Calculated properties

* free pair of neutral tantalum and mercury atoms, lowest state found, E(AB) − E(A) − E(B): scalar-relativistic r²SCAN (remark: not checked against measurements; lacks spin-orbit coupling, which matters here) interatomic potential at 1.2 Å 129.1 eV, interatomic potential at 1.3 Å 84.01 eV, interatomic potential at 1.4 Å 55.30 eV, interatomic potential at 1.5 Å 36.67 eV, interatomic potential at 1.6 Å 24.36 eV, interatomic potential at 1.8 Å 10.58 eV
* an isolated pair of neutral Re and Tl atoms, lowest electronic state found, relative to the separate atoms: scalar-relativistic r²SCAN (remark: not checked against measurements; lacks spin-orbit coupling, which matters here) interatomic potential at 1.2 Å 143.3 eV, interatomic potential at 1.3 Å 94.75 eV, interatomic potential at 1.4 Å 63.27 eV, interatomic potential at 1.5 Å 41.95 eV, interatomic potential at 1.6 Å 27.80 eV, interatomic potential at 1.8 Å 11.40 eV
* an isolated pair of neutral Os and Tl atoms, lowest electronic state found, relative to the separate atoms: scalar-relativistic Hartree-Fock (remark: not checked against measurements; lacks spin-orbit coupling, which matters here) interatomic potential at 2 Å 6.126 eV, interatomic potential at 2.2 Å 2.248 eV, interatomic potential at 2.4 Å 0.529 eV
* free pair of neutral osmium and mercury atoms, lowest state found, E(AB) − E(A) − E(B): scalar-relativistic ωB97M-V (remark: not checked against measurements) interatomic potential at 0.45 Å 7971.6 eV, interatomic potential at 0.5 Å 5538.1 eV, interatomic potential at 0.6 Å 2853.3 eV, interatomic potential at 0.7 Å 1587.1 eV, interatomic potential at 0.8 Å 921.5 eV, interatomic potential at 0.9 Å 552.3 eV